PBEsol + harmonic transition-state theory on rescaled r2SCAN geometries and vibrations run on an extra Cl atom in amorphous W64B20N16, mean over cells, no tunneling (remark: not checked against measurements; a most stable site has a host atom moved to another place, and a lower one may have been missed; an unconverged hop may be higher; mostly host atoms move at a saddle, so the prefactor is poor; leaves out a cell with no converged saddle; for H in metallic glasses such barriers are mostly above the measured ones; a learned potential made the glass; may be off by several orders of magnitude) finished: log10 of the diffusion coefficient in m²/s at 25 °C = -80.0, log10 of the diffusion coefficient in m²/s at 100 °C = -65.4, log10 of the diffusion coefficient in m²/s at 400 °C = -39.4
HSE06 run on an N vacancy with added F near the interface of Al2O3 on GaN(0001), 1.5 Å into the GaN from interface 1, the Ga face, (0001), of GaN against Al2O3 (remark: one site in one model; a metastable level; its depth differs with its charge; this method missed its lab check) finished: energy of the +1/0 transition level relative to the valence-band edge of GaN = 1.81 eV
r2SCAN molecular dynamics run on hydroxylated α-Al2O3(0001), with 15.3 bridging OH per nm², recoil ejection of H from the surface, kick along the outward normal to the H atom, which has 1 H-O bond to the surface and is outermost, 1.37 nm² cell at 0 K, one trajectory after a recoil of 5.321 eV finished: outward z-displacement of H at time 1.87 fs = 0.53 Å, outward z-displacement of H at time 4.96 fs = 1.03 Å, outward z-displacement of H at time 10.49 fs = 1.52 Å, outward z-displacement of H at time 17.9 fs = 2.01 Å, outward z-displacement of H at time 26.05 fs = 2.51 Å
LAK ΔSCF on r2SCAN geometries run on amorphous indium-zinc oxide (1:5 In:Zn), In atom (neighbours O at 2.07, 2.17, 2.23, 2.41 and 2.45 Å; H at 1.78 Å; nearest metal Zn at 2.98 Å; 1.78 Å from the defect) at interstitial H (charge -1; as H on metal; nearest metals In at 1.8 Å, Zn at 2.7 Å, In at 2.8 Å, Zn at 2.9 Å and Zn at 2.9 Å) (remark: not checked against measurements; a learned potential made the glass; usually not the lowest form at this charge; includes a lasting rearrangement of the glass; without the cell's charged background, about 0.2 eV higher per unit of positive charge) finished: In 3d core-level binding energy shift relative to the In average in the defect-free film = -0.12 eV
optB88-vdW//rev-vdW-DF2 run on SiH3N(CH3)2/Si-covered δ-Ni2Si(100) (b < a < c, Ni-terminated, 13.4 Si/nm²), periodic surface cell of 1.05 square nanometres (remark: the same calculation in rev-vdW-DF2 missed its lab check on clean surfaces; the surface itself rearranges) finished: adsorption energy, with more negative values meaning stronger binding = -0.96 eV
r²SCAN run on GaSb (No. 216), Ga primary knock-on atom (PKA), single 13.1 eV recoil event, 4 Sb nearest neighbours, 144-atom supercell at 0 K, initial velocity ~3° from [100] and 53° from the vector to one of those neighbours, aimed to miss the Sb atom 4.7 Å ahead by 2.0 Å (remark: not checked against measurements) finished: trajectory's peak potential energy above that of the defect-free crystal = 11.40 eV
PBEsol + defect scattering theory run on TiSi2 (No. 63), nitrogen–vacancy defect pair (N_i–V_Si), vacant Si 4c position whose closest neighbor is Si, 2.38 Å away (remark: not checked against measurements) finished: average residual resistivity per at.% over crystal directions, dilute limit = 39.4 μΩ cm per at.%
HSE06 on r2SCAN geometries run on amorphous indium-zinc oxide (1:2 In:Zn), Zn atom (bonded to 5 O; 3.03 Å from the defect) at an O vacancy holding two H (charge +2; as one H on metal and a hydroxyl; the missing O was bonded to 1 In and 3 Zn; nearest metals Zn at 1.9 Å, Zn at 2.0 Å, In at 2.2 Å, Zn at 2.2 Å and Zn at 2.8 Å) (remark: such values missed their lab check; a learned potential made the glass) finished: nuclear quadrupole coupling constant C_Q of ⁶⁷Zn = -10.0 MHz
GGA-PBEsol run on Ru solute atom in the Σ7 (321)/[-111] symmetric tilt GB in face-centred cubic Ir, areal solute density 1/0.83 nm⁻² (remark: only its sign in r2SCAN was checked against measurements) finished: solute-induced change in the work of separation per solute atom in the Rice-Wang model, lowest-energy site on either fracture surface (negative = embrittling) = -0.04 eV
ωB97X-D3(BJ) run on transition state of the gas-phase reaction CoCp(CO)2 + Si(OCH3)(OSiH3)3 → Co(CH3O)(CO)2 + Si(OSiH3)3(cyclo[CHCHCHCHCH]), triplet path, step 2 of 2; second reactant: a molecular model of a methoxy group; surface modeled: silica finished: absolute value of the imaginary frequency = 47 cm^-1, net Hirshfeld charge on the first reactant moiety = 0.31 e, Nα − Nβ on the first reactant fragment = 1.89
LC-ωPBE-D3(BJ)/SMD//B3LYP-D4 run on aqueous-phase Mo–O bond scission by HF + H3O⁺ in the MoO3 model cluster MoO2(OH)-OMoO2OH, 3 extra explicit H2O, [preassociated etchant] = 1 M, via initial coordination of the entering group to the metal (remark: this method missed its lab check; rough, as its top isn't a saddle; the metal has fewer neighbors than in many solids, so may react far more easily than its film; the metal may hold too few waters; ωB97M-V's barriers on metals are below measured ones; forms with a further bridge, which can be much lower, were left out) finished: effective activation Gibbs energy at 25 °C (maximum rise above the lowest preceding minimum, reactants included) = 32.8 kJ/mol, log10(k_Eyring/s⁻¹) per bond at 25 °C with 1 mol/L pre-associated etchant = 7.0
HISS run on O vacancy in the vicinity of the a-HfO2/a-La2O3 interface, 1.5 Å deep in the a-La2O3 layer measured from interface 2, bonded to 1 Hf and 2 La (remark: one site in one model; a lower structure may be missing; the same calculation in HSE06 missed its lab check) finished: +2/+1 CTL referenced to the VBM of amorphous La2O3 = 4.25 eV
HSE06 (partly with r2SCAN force constants) + T-matrix and Boltzmann transport run on beta-Ga2O3 (No. 12), chromium replacing gallium, Ga octahedral site, q=+1, 2 unpaired spins, no phonon scattering by free carriers, 1E20 cm-3, average over directions (remark: the same calculation in r2SCAN missed its lab check on dopants that give free carriers; the defect's scattering is probably a little low; leaves out scattering by the defect's spin or reorientation; the change in the bonds probably reaches beyond the atoms calculated) finished: lattice thermal conductivity at 300 K with defect scattering from force-constant changes only = 14.1 W/(m·K)
r2SCAN ΔSCF on r2SCAN+rVV10 geometries run on bare monoclinic HfO2(-111), surface Hf atom (bonded to 6 O, and to Cl of the adsorbate; 1.3 Å below the adsorbate-free surface's top heavy atom; one of 3 alike) beside the adsorbed product of the step SiCl4 → SiCl3* + Cl*, coverage 0.76 per nm² (remark: its lab check passed, but had no case like this; its calibration, in a metal, may not carry over; the product may have lower forms; less sure for a transition metal in a compound) finished: binding energy Eb of the hafnium 4f7/2 level with respect to the vacuum level of the surface without adsorbates (calibrated to one measured line) = 21.65 eV
r²SCAN run on polar orthorhombic (Pca21) Hf0.5Zr0.5O2 with Er on 6.25% of the cation sites and compensating vacancies on 1.56% of the O sites, (111) film at -2% biaxial strain, one quasi-random Hf15Zr15Er2O63 cell, uniform polarization reversal with the polar and spacer layers swapping roles (remark: the same calculation in r2SCAN+rVV10 missed its lab check; real films switch at far lower fields) finished: intrinsic coercive field from the maximum slope of the switching path, forward = 8.2 MV/cm, intrinsic coercive field from the maximum slope of the switching path, backward = 7.0 MV/cm
HSE06 run on ordered Hf0.5Zr0.5O2 (No. 7), magnesium–vacancy defect pair (Mg_Hf–V_O), O site, CN = 2 Hf + 1 Zr, ⟨d⟩ = 2.11 Å, M = 1 μB (q = -1) and 0 μB (q = -2), metastable geometry for q = -2 (remark: the host also self-traps holes; such values missed their lab check) finished: emission linewidth at 0 K for hole capture by the -2 charge state = 0.50 eV
r²SCAN run on amorphous In2O3, O atom (bonded to 4 In; 3.67 Å from the defect) at interstitial H (charge -1; as H on metal; nearest metals In at 1.9 Å, In at 2.0 Å, In at 2.8 Å, In at 3.3 Å and In at 3.6 Å) (remark: such values missed their lab check; a learned potential made the glass; usually not the lowest form at this charge; the sign means little, as η is near 1) finished: ¹⁷O quadrupole coupling constant (C_Q) = -1.21 MHz, asymmetry parameter η of the electric field gradient tensor = 0.91
binary-encounter-Bethe (BEB) theory on G0W0 levels//ωB97X-D3(BJ) run on gaseous NiCl2(OH2), name: aquadichloronickel (remark: not checked against measurements) finished: maximum of the total ionization cross section σ_ion(E) for electron collisions = 12.3 Å², electron energy E_max at peak ionization cross section = 84 eV
HSE06-D3(BJ)//r2SCAN+rVV10 run on Si0.5Ge0.5(100)-(2×1), with one H on each dimer atom, etch step (*GeH)(*Si)2SiH + Cl2(g) → (*Si)2SiHCl + *GeHCl (Cl2 breaking the Si-Ge dimer bond), at the Si that starts bonded to H at 1.49, Si at 2.35, Si at 2.36 and Ge at 2.46 Å, whose 2.46 Å bond breaks, 1.22 nm² cell (remark: its k-points omit Γ, so the gap may be too wide; one random arrangement of the alloy) finished: calculated electronic band gap of the thin slab prior to the step, with surface states included = 2.07 eV, E_HOMO (slab, before reaction, vs. vacuum) = -5.24 eV, lowest unoccupied orbital energy of the initial slab on the absolute vacuum scale = -3.17 eV, calculated thin-slab energy gap at the reaction saddle point, taking surface states into account = 1.33 eV
TASK run on Pt on Si's site with added H near the interface of SiO2 on Si(001) (model 3), 3.4 Å into the Si from interface 1 (remark: one site in one model; the passivant doesn't stay bonded at the defect; not checked against measurements) finished: Fermi energy relative to the Si VBM at which charge states +1 and 0 are equally stable = 0.06 eV, Fermi energy relative to the Si VBM at which charge states 0 and -1 are equally stable = 0.35 eV
PBEsol (partly with r2SCAN force constants) + T-matrix and Boltzmann transport run on wurtzite AlN (P63mc), Cr on Al's site, neutral, 3 unpaired electrons, averaged over directions (remark: the same calculation in r2SCAN missed its lab check; leaves out scattering by the defect's spin or reorientation; from a small supercell, whose images affect the defect strongly; the force constants are rough; sensitive to a small gap between the defect's levels) finished: 300 K lattice thermal conductivity at a defect density of 1E17 cm-3 = 311 W/(m·K), kL (300 K, defect conc. 1e18 cm⁻³) = 300 W/(m·K), lattice thermal conductivity (LTC) with 1 × 10^19 defects/cm^3 at T = 300 K = 240 W/(m·K), phononic thermal conductivity at 300 K with 1 × 10²⁰ defects per cubic centimeter = 119 W/(m·K), lattice thermal conductivity (LTC) with 1 × 10^21 defects/cm^3 at T = 300 K = 35.3 W/(m·K)
r²SCAN run on substitutional Na on the Zr site in amorphous Cu50Zr50, mean of the per-site values (remark: not checked against measurements; a learned potential made the glass; only 1 site gave a value) finished: E_sub with μ_Na and μ_Zr set to the bulk elements = 1.65 eV
r2SCAN on HSE06 geometries run on MgO (Fm-3m), Hf on Mg's site, charge 0, spin 1, about C2h symmetry, nucleus: O with 6 Mg at 2.07 to 2.11 Å, 4.74 Å from the atom with the most spin, mean of 4 alike finished: electric quadrupole interaction constant eQV_zz/h of O-17 = 0.37 MHz, Voronoi spin population of the atom = 0.003 electrons
rev-vdW-DF2 with HSE06 band edges run on ordered AlSb0.75As0.25 (No. 215), carbon replacing antimony, ordered alloy, elemental reference states for all atomic chemical potentials (remark: not checked against measurements) finished: formation energy with the Fermi level at midgap = 1.07 eV, q minimizing the formation energy E_f(q) at EF = Eg/2 above the VBM = -1 e